First-principles data

optB86b-vdW on r2SCAN geometries predicts that a Li_Ta center in TaC (space group Fm-3m) (remark: not checked against measurements; may not be converged with the cell's size) has a heat of solution of lithium (references: bulk Li and bulk Ta) of 1.57 eV.

r²SCAN predicts that oxygen trapped by the aluminum vacancy in IrAl (space group Pm-3m) (O coordinated by 4 Al and 1 Ir, one Ir displaced from its site onto the Al sublattice, vacancy formation energy included, O referenced to O2 gas and removed Al to elemental Al) (remark: not checked against measurements; the real crystal is probably full of vacancies, unlike this ideal one) has a solution energy without ZPE correction of 1.96 eV and an E_sol (with ZPE) of 1.98 eV.

r2SCAN+rVV10 on rescaled r2SCAN geometries gives nitrogen trapped by the aluminum vacancy in AuAl2 (space group Fm-3m) (N with 4 Al neighbors, one Au vacates its site to form the antisite Au_Al, incl. vacancy formation, μ_N from N2(g), μ_Al from pure Al) (remark: not checked against measurements) a solution energy without ZPE correction of 1.85 eV and a solution energy including r2SCAN zero-point energy of 1.86 eV.

r2SCAN+rVV10 on rescaled r2SCAN geometries gives a H_i center in Os (space group P6_3/mmc) (most favorable position, H 6-fold coordinated by Os, with respect to H in gaseous H2) a solution energy without ZPE correction of 0.90 eV and a solution energy including r2SCAN zero-point energy of 0.93 eV.